DFT results

Calculations on the reaction [C2F3O2]* + HfCp(NMe2)3 → NMe2* + [C2F3O2]Hf(C5H5)(NMe2)2* (HfCp(NMe2)3 = (cyclopentadienyl)tris(dimethylamido)hafnium) at a full inhibitor layer of CF3COOH (bound by CF3COOH → C2O2F3* + ½ H2; 6.1 per nm²) on pristine Cu(111) (cell footprint 1.48 nm²) with rev-vdW-DF2//r²SCAN+rVV10 (remark: not checked against measurements; a surface atom is drawn up, over an unknown barrier) yield a ΔE$_r$ for forming the adsorbed products from the non-interacting reactants of 0.49 eV.
Calculations on the reaction cyclo[C(CH2CH3)(Si)CHCHCHCH]* → (EtCp)* + Si* on Si-terminated NiSi2(111) with RPBE//rev-vdW-DF2 (remark: not checked against measurements) yield a ΔE of reaction with adsorbates at infinite separation of -0.55 eV.
Calculations on the reaction Ni(iPr-dad)2* + O* → Ni(CH3CH(CH3)NCHCHNC(CH3)CH3)(iPr-dad)* + OH* on Ni(111) (iPr-dad: 1,4-diisopropyl-1,4-diazabutadiene) with rev-vdW-DF2 (remark: this method puts whole depositions too far uphill) yield a ΔE of reaction with adsorbates at infinite separation of -1.17 eV.
Calculations on the reaction O-H* + Ru(acac)3 → O-Ru(acac)2* + Hacac (Ru(acac)3 = tris(acetylacetonato)ruthenium) at a full inhibitor layer of acetic acid (bound by AcOH + OH* → C2H3O2* + H2O; 3.4 per nm²) on OH-terminated amorphous SiO$_2$ (4.1 OH nm⁻²) (cell footprint 1.45 nm²) with rev-vdW-DF2//r²SCAN+rVV10 (remark: not checked against measurements; one patch of a glass that a learned potential made; the slab has a lower form) yield a ΔE$_r$ for forming the adsorbed products from the non-interacting reactants of 0.81 eV and a reaction energy from the separated reactants to the separated products of 1.04 eV.
With HSE06-D3(BJ)//r²SCAN+rVV10, we obtain for the etch step (*Ge)2(*GeCl)SiCl + Cl(g) → (*Ge)2SiCl2 + *GeCl• (Cl• breaking the Si-Ge dimer bond, from the Si side; Ge in place of three of the site's Si neighbours) on Si(100) 2×1 with both atoms of every dimer bearing one Cl (simulation cell with a 1.18 nm² cross-section parallel to the surface) (remark: not checked against measurements; other bonds change too; without the halogen atom's spin-orbit coupling) a product energy with respect to the separated reactants of -1.69 eV.
Calculations on the decomposition of surface-bound CH$_3$C(CH$_2$)CH$_3$ to surface-bound CH$_3$C(CH)CH$_3$ and hydrogen adatom on Ir(111) with RPBE//rev-vdW-DF2 (remark: not checked against measurements) yield a ΔE of reaction with adsorbates at infinite separation of -0.15 eV.
Calculations on the reaction CH2CNCH* → CH2CNC* + H* on Al-terminated RuAl(100) with r²SCAN+rVV10//rev-vdW-DF2 (remark: not checked against measurements) yield a ΔE of reaction with adsorbates at infinite separation of 0.97 eV.
Calculations on the reaction CH2NH* → CHNH* + H* on Ru(10-11) with r²SCAN+rVV10//rev-vdW-DF2 (remark: not checked against measurements) yield a ΔE of reaction with adsorbates at infinite separation of -0.57 eV.
With r²SCAN+rVV10, we obtain for the reaction Et2S → C4H9S* + H* (by C-H scission; Et2S = diethyl sulfide) on bare W(110) (1.13 nm² cell) (remark: not checked against measurements) a ΔE$_{rxn}$ (separated reactants → adsorbed products, surface annealed) of -3.24 eV.
With optB88-vdW//r²SCAN+rVV10, we obtain for the reaction Mo(cht)(CO)3 → Mo(cht)(CO)2* + CO* (Mo(cht)(CO)3 = tricarbonyl(cycloheptatriene)molybdenum) at a full inhibitor layer of 3-hexyne (bound by hexyne → C6H9* + ½ H2; 3.3 per nm²), less one molecule per cell, on bare Mo(110) (1.54 nm² cell) (remark: not checked against measurements; a spectator ligand has slipped on or left its metal) a ΔE$_r$ for forming the adsorbed products from the non-interacting reactants of -2.51 eV.
Calculations on the decomposition of CH$_3$C(CH$_2$)(CH$_3$)N* to CH$_3$C(CH$_2$)CH$_3$* + N* on the Mo/N-terminated (001) surface of β-Mo$_2$N with optB88-vdW//rev-vdW-DF2 (remark: not checked against measurements) yield a ΔE of reaction with adsorbates at infinite separation of -0.38 eV.
Calculations on dissociation of adsorbed SiHF into SiH* and F* on Si-terminated C54 TiSi$_2$(111) with r²SCAN+rVV10//rev-vdW-DF2 (remark: not checked against measurements) yield a ΔE of reaction with adsorbates at infinite separation of 0.40 eV.